First-principles data

r2SCAN run on Bi₂Mg₂Sr (I4/mmm, #139), +2% biaxial strain in the (001) plane finished: ΔE vs. the undeformed cell = 5.947 meV atom⁻¹, average in-plane stress (σ_xx + σ_yy)/2 (tensile > 0) = 1.474 GPa
PBEsol run on tetragonal PbTiO3 (P4mm), -1% uniaxial strain along [100] finished: ΔE vs. the undeformed cell = 0.433 meV atom⁻¹, uniaxial stress (+ tensile, − compressive) = -1.047 GPa
PET-OMAD-S+D3(BJ) (machine-learned potential) run on berndtite (SnS₂) (P3̄m1, #164), -2% uniaxial strain along [1-100] finished: ΔE vs. the undeformed cell = 2.846 meV atom⁻¹, uniaxial stress (+ tensile, − compressive) = -2.176 GPa
PET-OMAD-S (machine-learned potential) run on Ba2BiSbO6 (R-3), +1% biaxial strain in the (0001) plane finished: ΔE vs. the undeformed cell = 2.044 meV atom⁻¹, average in-plane stress (σ_xx + σ_yy)/2 (tensile > 0) = 2.095 GPa
HSE06 run on AgCs₃Te (P6₃/m, #176), -0.5% uniaxial strain along [0001] finished: ΔE vs. the undeformed cell = 0.092 meV atom⁻¹, uniaxial stress (+ tensile, − compressive) = -0.122 GPa
PET-OMat-S+D3(BJ) (machine-learned potential) run on AlInP₂ (P4̄m2, #115), +3% biaxial strain in the (001) plane, other dimensions held finished: ΔE vs. the undeformed cell = 20.57 meV atom⁻¹, average in-plane stress (σ_xx + σ_yy)/2 (tensile > 0) = 4.540 GPa
CHGNet 0.3.0 (machine-learned potential) run on WAs₂ (C2/m, #12), +0.5% biaxial strain in the (001) plane finished: ΔE vs. the undeformed cell = 0.348 meV atom⁻¹, average in-plane stress (σ_xx + σ_yy)/2 (tensile > 0) = 0.660 GPa
PBEsol run on GeS2 (I-42d), +3% biaxial strain in the (001) plane finished: ΔE vs. the undeformed cell = 1.200 meV atom⁻¹, average in-plane stress (σ_xx + σ_yy)/2 (tensile > 0) = 0.433 GPa
r2SCAN run on HgF₂ (Pnma, #62), +2% uniaxial strain along [100] finished: ΔE vs. the undeformed cell = 1.044 meV atom⁻¹, uniaxial stress (+ tensile, − compressive) = 1.277 GPa
r2SCAN+rVV10 run on Sn₂Ge₂Se₃Te (Pm, #6), +4.5% uniaxial strain along [010] finished: ΔE vs. the undeformed cell = 7.802 meV atom⁻¹, uniaxial stress (+ tensile, − compressive) = 2.039 GPa
GFN1-xTB (tight binding) run on BeTe (F-43m), +0.75% shear strain between [110] and [001] finished: ΔE vs. the undeformed cell = 0.274 meV atom⁻¹, shear stress = 0.565 GPa
MACE-MPA-0 (machine-learned potential) run on CrInO₂ (R3̄m, #166), +1.5% biaxial strain in the (11-20) plane, other dimensions held finished: ΔE vs. the undeformed cell = 5.987 meV atom⁻¹, average in-plane stress (σ_xx + σ_yy)/2 (tensile > 0) = 4.462 GPa
PBEsol run on Al₃GaAs₄ (P4̄3m, #215), +3% biaxial strain in the (001) plane, other dimensions held finished: ΔE vs. the undeformed cell = 19.40 meV atom⁻¹, average in-plane stress (σ_xx + σ_yy)/2 (tensile > 0) = 4.263 GPa
PBEsol run on CuBC4N4 (P-43m), +2.4% biaxial strain in the (111) plane finished: ΔE vs. the undeformed cell = 3.579 meV atom⁻¹, average in-plane stress (σ_xx + σ_yy)/2 (tensile > 0) = 1.674 GPa
r2SCAN run on Cu4SnSiS6 (Cm), -2.4% biaxial strain in the (001) plane finished: ΔE vs. the undeformed cell = 10.33 meV atom⁻¹, average in-plane stress (σ_xx + σ_yy)/2 (tensile > 0) = -3.752 GPa
vdW-DF2 run on 2H-SiC, -1.5% uniaxial strain along [0001] finished: ΔE vs. the undeformed cell = 3.871 meV atom⁻¹, uniaxial stress (+ tensile, − compressive) = -7.418 GPa
MS0 run on Mg3HgS4 (P-43m), -1.5% uniaxial strain along [001] finished: ΔE vs. the undeformed cell = 0.569 meV atom⁻¹, uniaxial stress (+ tensile, − compressive) = -0.483 GPa
PBEsol run on SnIn₂ZnO₆ (R3, #146), +1.2% uniaxial strain along [0001] finished: ΔE vs. the undeformed cell = 0.854 meV atom⁻¹, uniaxial stress (+ tensile, − compressive) = 1.899 GPa
optB88-vdW run on TlCs₃F₄ (R3m, #160), +2% biaxial strain in the (0001) plane, other dimensions held finished: ΔE vs. the undeformed cell = 3.892 meV atom⁻¹, average in-plane stress (σ_xx + σ_yy)/2 (tensile > 0) = 1.213 GPa
PBEsol run on YLaO₃ (P3m1, #156), -2.25% biaxial strain in the (0001) plane finished: ΔE vs. the undeformed cell = 13.21 meV atom⁻¹, average in-plane stress (σ_xx + σ_yy)/2 (tensile > 0) = -6.436 GPa
r2SCAN+D4 run on ZnMgSSe (P4̄m2, #115), +2% biaxial strain in the (001) plane finished: ΔE vs. the undeformed cell = 3.606 meV atom⁻¹, average in-plane stress (σ_xx + σ_yy)/2 (tensile > 0) = 1.256 GPa
CHGNet 0.3.0 (machine-learned potential) run on SnPbS₂ (R3̄m, #166), +1% biaxial strain in the (0001) plane finished: ΔE vs. the undeformed cell = 0.318 meV atom⁻¹, average in-plane stress (σ_xx + σ_yy)/2 (tensile > 0) = 0.204 GPa
PET-MAD-S 1.6+D3(BJ) (machine-learned potential) run on Li₂GeSe₃ (Imm2, #44), +2% biaxial strain in the (001) plane, other dimensions held finished: ΔE vs. the undeformed cell = 4.163 meV atom⁻¹, average in-plane stress (σ_xx + σ_yy)/2 (tensile > 0) = 1.386 GPa
SevenNet-l3i5 (machine-learned potential) run on AlGa2NAs2 (Imm2), +1.5% uniaxial strain along [100] finished: ΔE vs. the undeformed cell = 0.974 meV atom⁻¹, uniaxial stress (+ tensile, − compressive) = 1.125 GPa
r2SCAN run on wurtzite BP, +1.6% uniaxial strain along [11-20] finished: ΔE vs. the undeformed cell = 3.705 meV atom⁻¹, uniaxial stress (+ tensile, − compressive) = 6.458 GPa
r2SCAN run on Rb₄HCl₂Br (P2/m, #10), -1% uniaxial strain along [100] finished: ΔE vs. the undeformed cell = 0.169 meV atom⁻¹, uniaxial stress (+ tensile, − compressive) = -0.149 GPa
PBEsol+D3(BJ) run on GaAl₃P₂Bi₂ (R3m, #160), -0.75% biaxial strain in the (0001) plane finished: ΔE vs. the undeformed cell = 1.130 meV atom⁻¹, average in-plane stress (σ_xx + σ_yy)/2 (tensile > 0) = -0.965 GPa
r2SCAN+D3(BJ) run on zircon-type ZrSiO₄, +3% biaxial strain in the (110) plane finished: ΔE vs. the undeformed cell = 19.41 meV atom⁻¹, average in-plane stress (σ_xx + σ_yy)/2 (tensile > 0) = 9.346 GPa
rigid-ion Morse (force field) run on ZrAl₂O₅ (Cmcm, #63), -1% biaxial strain in the (001) plane finished: ΔE vs. the undeformed cell = 2.455 meV atom⁻¹, average in-plane stress (σ_xx + σ_yy)/2 (tensile > 0) = -3.540 GPa
r2SCAN+rVV10 run on β-BeO, +1.2% biaxial strain in the (001) plane finished: ΔE vs. the undeformed cell = 2.464 meV atom⁻¹, average in-plane stress (σ_xx + σ_yy)/2 (tensile > 0) = 5.071 GPa
PET-MAD-S 1.6+D3(BJ) (machine-learned potential) run on Sc₂CF₂ (R3̄m, #166), +1.5% biaxial strain in the (0001) plane finished: ΔE vs. the undeformed cell = 5.083 meV atom⁻¹, average in-plane stress (σ_xx + σ_yy)/2 (tensile > 0) = 4.118 GPa
PET-MAD-S 1.6 (machine-learned potential) run on chalcopyrite AlCuS₂, +3% uniaxial strain along [001], other dimensions held finished: ΔE vs. the undeformed cell = 5.535 meV atom⁻¹, uniaxial stress (+ tensile, − compressive) = 3.176 GPa